Computed values

C diffusion along the coherent interface of Ir(111) with Ru(0001), matched at 1:1 surface cells, rotated by 0°, Ru strained by 0.5% and 0.5% by RPBE (remark: the same calculation in r2SCAN missed its lab check; an idealized interface) -> energy of the substitutional C above the most stable state of C there 1.89 eV, energy of the interstitial C above the most stable state of C there 0.00 eV
C transport along the coincidence interface of Rh(111) with TaN(0001) of WC type, Ta-terminated, matched at 16:13 surface cells, rotated by 13.9°, TaN strained by 1.5% and 1.5% by DFT-PBEsol (remark: the same calculation in r2SCAN missed its lab check; an idealized interface; metastable, as the host can rebuild around the defect) -> energy of the substitutional C above the most stable state of C there 2.04 eV
C diffusion along the Σ11 (113)[1-10] symmetric tilt grain boundary in bcc Mo by DFT-r2SCAN (remark: this method missed its lab check) -> energy of the substitutional C above the most stable state of C there 2.00 eV, energy of the interstitial C above the most stable state of C there 0.00 eV